Calculated properties

NdMg2Cd in Fm-3m / DFT-r2SCAN (remark: 4f moments left out) / net spin moment 0.00 μ_B/atom
V2SnC MAX phase / DFT-r2SCAN / net spin moment 0.00 μ_B/atom
Li3Fe2O5 in P1, no. 1 / r²SCAN+U / net spin moment 0.00 μ_B/atom
OsN4F3 in Cc, no. 9 / DFT-r2SCAN (remark: the magnetic order is undecided) / net spin moment 0.00 μ_B/atom
NiVF8 in P-1 / r²SCAN+U (remark: the magnetic order is undecided) / net spin moment 0.10 μ_B/atom
KCdAs in P6_3/mmc, no. 194 / HSEsol / net spin moment 0.00 μ_B/atom
BaYCuTe3 in Cmcm, no. 63 / DFT-PBE / net spin moment 0.00 μ_B/atom
NpPd2Al3 in P6/mmm, no. 191 / DFT-PBE / net spin moment 0.00 μ_B/atom